First-principles data

| Crystal | System | Theory | Remark | d_min(F_molecule–H_surface) [Å] | W height of the precursor above the pristine layer's top heavy atom [Å] | Bader charge of the adsorbate [e] |
|---|---|---|---|---|---|---|
| amorphous Al2O3 with 7.2 OH per nm² | WF6 adsorbed on a full inhibitor layer of bis(dimethylamino)dimethylsilane (bound by SiMe2(NMe2)2 + H* → SiC4H12N* + C2H7N; 1.8 per nm²), 1.11 nm² cell | r2SCAN+rVV10 | one patch of a glass that a learned potential made; the slab has a lower form | 2.47 | 1.2 | -0.08 |